spinel zinc ferrite in Fd-3m, #227, (100) slab, on: anion / r2SCAN+U / H adsorption energy at an anion site: -1.05 eV
tetragonal YVO4 (yttrium orthovanadate) in I41/amd, #141, (100) slab / r2SCAN / H adsorption energy at an anion site: 0.24 eV
orthorhombic BaV2O6 (barium metavanadate) in Pnma, #62, (001) slab / r2SCAN / H adsorption energy at an anion site: -0.54 eV
orthorhombic CeCa2O4 in Pbam, #55, (010) slab / r2SCAN / H adsorption energy at an anion site: 0.00 eV
triclinic VBaO3 in P1, #1, (011) slab / r2SCAN+U / H adsorption energy at an anion site: -1.09 eV
calcite-type vanadium borate, (10-14) slab / r2SCAN+U / H adsorption energy at an anion site: 0.01 eV
monoclinic MoLuO4 in C2/c, #15, (010) slab / r2SCAN+U / H adsorption energy at an anion site: -0.75 eV
Ca6RuO8 in Fm-3m, (111) surface / r2SCAN / H adsorption energy at an anion site: -0.76 eV
trigonal MoSc2O6 in P321, #150, (10-10) slab, on: anion / r2SCAN+U / H adsorption energy at an anion site: -1.59 eV
RbGdW2O8 in C2/c, (110) surface / r2SCAN+U / H adsorption energy at an anion site: 0.25 eV
monoclinic CaCo3P4O14 in P21/c, #14, (100) slab / r2SCAN+U / H adsorption energy at an anion site: 0.56 eV
Ti15VO24 in P1, (011) surface / r2SCAN+U / H adsorption energy at an anion site: 0.41 eV
monoclinic VHfO4 in P2/c, #13, (010) slab, on: anion / r2SCAN+U / H adsorption energy at an anion site: -0.91 eV